Simulation summary

## hexagonal CaHgGeSb2 [P-6m2], biaxial ε_∥ = -2.4%, (0001) plane
r2SCAN results
lattice strain Δd/d_0 of the (0001) planes: 6.035 %

## rhombohedral LiNaClBr [R3m], biaxial ε_∥ = -1.5%, (0001) plane
PBE results
lattice strain Δd/d_0 of the (0001) planes: 0.935 %

## hexagonal TiMoN2 [P63/mmc], biaxial ε_∥ = +1%, (0001) plane
LDA results
lattice strain Δd/d_0 of the (0001) planes: -0.470 %

## rhombohedral GeSi9 [R3m], biaxial ε_∥ = +1.5%, (0001) plane
LDA results
lattice strain Δd/d_0 of the (0001) planes: -0.646 %

## trigonal Sc2Ge2Te5 [P-3m1], biaxial ε_∥ = -1.2%, (0001) plane
rev-vdW-DF2 results
lattice strain Δd/d_0 of the (0001) planes: 0.843 %

## GaPbTe [R-3m], -1% biaxial strain in the (0001) plane
rev-vdW-DF2 results
lattice strain Δd/d_0 of the (0001) planes: 0.577 %

## trigonal Mo2SeTe3 [P3m1], biaxial ε_∥ = +0.5%, (0001) plane
rev-vdW-DF2 results
lattice strain Δd/d_0 of the (0001) planes: -0.225 %

## GaAlNP [P3m1], -0.8% biaxial strain in the (0001) plane
PBE results
lattice strain Δd/d_0 of the (0001) planes: 0.356 %

## Chevrel-type LuMo6S8, biaxial ε_∥ = +2.4%, (0001) plane
LDA results
lattice strain Δd/d_0 of the (0001) planes: -1.353 %

## GeSi5N8 [R-3m], -3% biaxial strain in the (0001) plane
PBEsol results
lattice strain Δd/d_0 of the (0001) planes: 0.817 %

## wurtzite ZnO [P63mc], -1.6% biaxial strain in the (0001) plane
PBEsol results
lattice strain Δd/d_0 of the (0001) planes: 1.592 %

## rhombohedral Sb2Te3 [R-3m], biaxial ε_∥ = -1.5%, (0001) plane
PBE+D3(BJ) results
lattice strain Δd/d_0 of the (0001) planes: 1.614 %

## CdI2-type MgI2 [P-3m1], +0.8% biaxial strain in the (0001) plane
r²SCAN+D3(BJ) results
lattice strain Δd/d_0 of the (0001) planes: -0.463 %

## InGaNAs [R3m], -1% biaxial strain in the (0001) plane
PBE results
lattice strain Δd/d_0 of the (0001) planes: 0.553 %

## Hf5C2N3 [R-3m], +2.4% biaxial strain in the (0001) plane
PBE results
lattice strain Δd/d_0 of the (0001) planes: -1.392 %

## hexagonal LaRh3Ga2 [P6/mmm], biaxial ε_∥ = +1%, (0001) plane
PBEsol results
lattice strain Δd/d_0 of the (0001) planes: -0.938 %

## hexagonal TiAl [P-6m2], biaxial ε_∥ = -3%, (0001) plane
PBEsol results
lattice strain Δd/d_0 of the (0001) planes: 1.527 %

## rhombohedral SnSb2Se2Te2 [R-3m], biaxial ε_∥ = +1.6%, (0001) plane
r2SCAN results
lattice strain Δd/d_0 of the (0001) planes: -1.964 %

## tetradymite-type Sb2SeTe2 [R-3m], -0.8% biaxial strain in the (0001) plane
PBE+D3(BJ) results
lattice strain Δd/d_0 of the (0001) planes: 0.894 %

## Nb2AlC MAX phase [P63/mmc], -0.75% biaxial strain in the (0001) plane
PBE results
lattice strain Δd/d_0 of the (0001) planes: 0.598 %

## rhombohedral GeBi2Te4 [R3m], biaxial ε_∥ = -3%, (0001) plane
rVV10 results
lattice strain Δd/d_0 of the (0001) planes: 3.451 %

## Ga5Al3Se8 [P3m1], +2% biaxial strain in the (0001) plane
PBE+D3(BJ) results
lattice strain Δd/d_0 of the (0001) planes: -1.168 %

## rhombohedral Mn2HfTiO6 [R3], biaxial ε_∥ = +0.5%, (0001) plane
LDA results
lattice strain Δd/d_0 of the (0001) planes: -0.517 %

## trigonal W4S3Se5 [P3m1], biaxial ε_∥ = +1%, (0001) plane
PBE+D3(BJ) results
lattice strain Δd/d_0 of the (0001) planes: -0.351 %